Simulation summary

- monoclinic WMo₂Ti₃B₆ (C2, No. 5): rev-vdW-DF2 calculated band gap 0.00 eV
- Zr2AuCu (P4/mmm): DFT-r2SCAN DOS near EF (about ±0.2 eV) 1.136 states/eV per atom, average vF 2.644 10⁵ m/s, Drude ħω_p (rms average over x, y and z) 4.187 eV, mean ρ0 × λ over crystal directions 11.25 10⁻¹⁶ Ω m²
- Cd3Hg2ZnS6 (P3m1): DFT-PBEsol elastic tensor component C33 105.6 GPa, elastic tensor component C44 15.66 GPa, ν_VRH 0.369, longitudinal acoustic velocity (polycrystalline average) 3.875 km s⁻¹, vt (polycrystal) 1.768 km s⁻¹, Debye temperature from elastic constants 205.7 K
- L12 zirconium trialuminide (Pm3̄m, No. 221), at 12 GPa: SevenNet-0 (machine-learned potential) (remark: without LO-TO splitting) highest phonon wavenumber at q = 0 (without LO–TO splitting) 337 cm-1
- CuNb2O6 (P-1): DFT-r2SCAN (remark: not the ground state) calculated band gap 1.16 eV; vs expt.: CuNb2O6 (phase not stated): band gap = 1.9 eV
- RhPTe (P213): PET-OMAD-S (machine-learned potential) GH 76.99 GPa, Hill Young's modulus EH 194.9 GPa, elastic tensor component C11 270.1 GPa, elastic tensor component C12 73.38 GPa, elastic tensor component C44 65.31 GPa, ν_VRH 0.266
- tetragonal Ag₂InAu (P4/mmm, No. 123): DFT-HSE06 DOS near EF (about ±0.2 eV) 0.237 states/eV per atom
- monoclinic Ga₂PN (Cm, No. 8): PET-OMAD-S (machine-learned potential) GH 60.09 GPa, Hill Young's modulus EH 152.8 GPa, frequency of the highest optical mode at Γ in the computed cell 558.0 cm-1, E_mix (ref. GaN and GaP, both P63mc) 220.5 meV/atom, ν_VRH 0.271, empirically predicted hardness HV 9.073 GPa
- tetragonal PtNiCr₂N (P4/mmm, No. 123): BEEF-vdW (remark: doubtful: the cell and its end members may not have kept one structure) E_mix (ref. Ni₃PtN and Cr₃PtN, both Pm3̄m) -33.89 meV/atom
- cubic RhAsS (P2₁3, No. 198): DFT-r2SCAN GH 102.3 GPa, Hill Young's modulus EH 251.7 GPa, elastic tensor component C11 338.4 GPa, elastic tensor component C12 63.91 GPa, elastic tensor component C44 83.94 GPa
- monoclinic Ga₂Cd₄AgNaSe₈ (Pm, No. 6): MACE-MPA-0+D3(BJ) (machine-learned potential) mean atomic volume 27.4 Å3/atom
- Al2BPAs2 (P3m1), -0.5% biaxial strain in the (0001) plane: DFT-r2SCAN out-of-plane strain normal to (0001) 0.210 %
- 1T-chromium ditelluride (P3̄m1, No. 164): BEEF-vdW (remark: without LO-TO splitting) highest phonon wavenumber at q = 0 (without LO–TO splitting) 218 cm-1
- cubic AgLuFr₂Br₆ (Fm3̄m, No. 225): DFT-r2SCAN (remark: without LO-TO splitting) highest phonon wavenumber at q = 0 (without LO–TO splitting) 183 cm-1
- Cd2Zn4SeS5 (P1), +1% uniaxial strain along [001]: DFT-r2SCAN ΔE vs. the undeformed cell 0.524 meV/atom, applied uniaxial stress (σ > 0 for tension) 0.771 GPa
- tetragonal SnCs₂Cl₂I₂ (I4/mmm, No. 139): HISS+SOC lowest zone-centre optic mode frequency (negative when imaginary) -100.5 cm-1
- tetragonal GaNaFr₂Cl₅F (I4mm, No. 107): DFT-r2SCAN formation energy -2.06 eV per atom
- hexagonal RbBrF₂ (P6₃/mmc, No. 194), [0001], [11̄00] shear strain component = +1.5%: DD-RSH-CAM calculated direct gap Eg,dir 8.037 eV
- monoclinic RbCl₂ (C2/m, No. 12): DFT-PBEsol mean atomic volume 34.8 Å3/atom
- trigonal Ta₂K₃AsO₉ (P3̄m1, No. 164): DFT-HSE06 calculated band gap 4.26 eV
- cubic AlCuIr₂ (Fm3̄m, No. 225): HSEsol DOS near EF (about ±0.2 eV) 0.513 states/eV per atom, average vF 7.026 10⁵ m/s, GH 126.6 GPa, Hill Young's modulus EH 328.0 GPa, elastic tensor component C11 385.4 GPa, elastic tensor component C12 208.2 GPa
- Ca3N2 (C2/m): DFT-HSE06 calculated direct gap Eg,dir 2.436 eV; vs expt.: Ca3N2 (α, anti-bixbyite, Ia-3): band gap = 1.55 eV
- BaCaBiF (P4/nmm): DFT-r2SCAN formation energy -2.22 eV per atom
- tetragonal Sn₂Zn₄CdMg₅ (I4/mmm, No. 139): PET-OMat-S (machine-learned potential) lowest zone-centre optic mode frequency (negative when imaginary) 31.67 cm-1
- BaLaAg2Sb2 (P-3m1): DFT-PBEsol compression modulus 56 GPa
- tetragonal GaCd₂LiO₄ (I4̄2m, No. 121): DFT-PBEsol calculated direct gap Eg,dir 0.953 eV
- monoclinic Zn₃Mg₃S₂Te₃Se (Cm, No. 8), +2% uniaxial deformation along [010]: PET-OMat-S (machine-learned potential) mean atomic volume 27.3 Å3/atom
- tetragonal AlMg₂Y₃ (P4/mmm, No. 123): SevenNet-l3i5 (machine-learned potential) elastic tensor component C44 30.45 GPa, ν_VRH 0.344, longitudinal acoustic velocity (polycrystalline average) 4.420 km s⁻¹, vt (polycrystal) 2.154 km s⁻¹, Debye temperature from elastic constants 242.8 K
- tetragonal ZnTiSc (P4/nmm, No. 129): HISS mean atomic volume 18.3 Å3/atom
- orthorhombic NiBaO₂ (Cmcm, No. 63), [001], [010] shear strain component = +2.4%: DFT-PBEsol lowest zone-centre optic mode frequency (negative when imaginary) 22.96 cm-1
- rhombohedral Ge₉Si₅ (R3m, No. 160): DFT-PBEsol compression modulus 77 GPa
- TaNbP2 (Pmm2): HSE12s DOS near EF (about ±0.2 eV) 0.071 states/eV per atom, GH 130.4 GPa, Hill Young's modulus EH 326.8 GPa, ν_VRH 0.253, longitudinal acoustic velocity (polycrystalline average) 6.638 km s⁻¹, vt (polycrystal) 3.816 km s⁻¹